DFT results

Crystal; Space group; Case; Functional; Phonon-limited basal-plane resistivity at 300 K [μΩ·cm]; Phonon contribution to the c-axis resistivity at 300 K [μΩ·cm]; Electron-phonon mass enhancement parameter λ; Mean free path of electrons at 300 K [nm]
LaNiCuSi2; I-4m2; on the lattice of ZrNiCuSi2; DFT (PBEsol); 24.42; 16.11; 0.410; 6.363